rVV10 gives MgSn3O4 [I4mm] (on the lattice of CdSn3O4) (remark: doubtful) a harmonic mean of the directional hole effective masses of 2.774 m_e.